LAK on r2SCAN geometries predicts that an O atom (bonded to 2 In and 2 Zn; 3.97 Å from the defect) at an O vacancy with one H 4.2 Å away (charge +1; as H on metal; the missing O was bonded to 3 In and 1 Zn; the metals nearest to the vacant site are In at 2.0 Å, In at 2.3 Å, In at 2.5 Å, Zn at 2.6 Å and Zn at 2.6 Å) in amorphous In-Zn oxide (In:Zn = 1:1) (remark: such values missed their lab check; a learned potential made the glass) has a NQCC C_Q for ¹⁷O of 2.58 MHz.